Calculated properties

When zinc-blende GaSb in F-43m (+2.25% shear strain between [110] and [001]) is calculated with revTPSS, the strain energy E_s is 1.710 meV atom⁻¹ and the shear component of the stress tensor is 0.854 GPa.
We ran r2SCAN on BaWSe4 in I4_1/amd (under biaxial strain of -2% in the (001) plane) and found that its average volume per atom is 35.4 Å³/atom.
In the lab, PtNi3 (Pm-3m) shows a saturation moment per atom of 0.38 μB (Cu3Au type (L1_2), ordered, annealed, ordered; extrapolated to 0 K). When L12 PtNi3 is calculated with WC, the magnetic moment is 0.59 Bohr magnetons per atom.
When Cs2KI3 in P-3m1 is calculated with PBEsol, the static dielectric constant ε_0 is 5.6.
We ran PBEsol on Rb2PbCd2Se4 in C2/m and found that its calculated lowest direct band-gap energy E_dir is 1.776 eV.
We ran PBEsol on Be6S5O in P31m and found that its B_0 is 109 GPa.
We ran r2SCAN on MgZn4Se2Te3 in R3m (+2% uniaxial strain along [1-100], other dimensions held) and found that its lowest ω_opt(Γ) (< 0 if imaginary) is 29.29 cm⁻¹.
We ran r2SCAN on Na2YBiTe4 in P2/m (under biaxial strain of +1% in the (100) plane) (remark: without LO-TO splitting) and found that its top zone-centre optical mode is 171 cm⁻¹.
When CdZn3O4 in Amm2 is calculated with LDA, the average volume per atom is 13.0 Å³/atom.
We ran r2SCAN on RbKAgAs in P21/m and found that its calculated lowest direct band-gap energy E_dir is 1.536 eV.
When K4SeSO6 in P3m1 is calculated with SevenNet-0 (machine-learned potential), the average volume per atom is 19.6 Å³/atom.
We ran r2SCAN on InB3P4 in Cm and found that its average DOS within approximately ±0.2 eV of the Fermi level is 0.033 states/eV per atom.
We ran MACE-MPA-0 (machine-learned potential) on Al7N2P4As in R3m and found that its B_0 is 98 GPa.
We ran HSE06 on Cs2K2AuCl3 in P4/mmm and found that its average volume per atom is 40.5 Å³/atom.
When ZnAl2Se4 in I-4 is calculated with PET-OMAD-S (machine-learned potential), the elastic stiffness c44 is 37.41 GPa, the ν_H is 0.234, the longitudinal wave velocity of the polycrystalline aggregate is 4.187 km/s, the v_t (polycrystal) is 2.469 km/s and the Debye temperature derived from elastic moduli is 284.2 K.
We ran HISS on BaIr2Pd in R3m and found that its average DOS within approximately ±0.2 eV of the Fermi level is 0.679 states/eV per atom and its mean magnitude of the group velocity on the Fermi surface is 3.341 10⁵ m/s.